Computed values

[HSE] diamond cubic Si, zinc–carbon complex (Zn(Si)–C(Si)), charge 0, spin 1, about C3v symmetry, nucleus: Si with 4 Si at 2.35 to 2.37 Å, 2.35 Å from the atom with the most spin, mean of 6 alike: net spin within the atom's Voronoi cell = 0.043 electrons, s-orbital spin population in the atom's PAW sphere = 0.001 electrons, p-projected spin magnetization within the atom's PAW sphere = 0.015 electrons, d-orbital spin population in the atom's PAW sphere = 0.003 electrons
[DD-PBE0 on HSE06 geometries] 4H-SiC, cobalt-on-silicon substitution (Co(Si)), 4H polytype, charge -1, spin 2, on the hexagonal site of Si, about Cs symmetry, nucleus: Si with 4 C at 1.85 to 1.90 Å, 3.07 Å from the atom with the most spin, mean of 3 alike (remark: the ground state is unsure): net spin within the atom's Voronoi cell = 0.025 electrons